First-principles data

Within PBEsol on r2SCAN geometries, Li_i in amorphous Ta75Si25 (geometry-optimized from the largest cavities, site average) (remark: not checked against measurements; a learned potential made the glass) is found to have a solution energy referenced to bulk Li of 1.36 eV.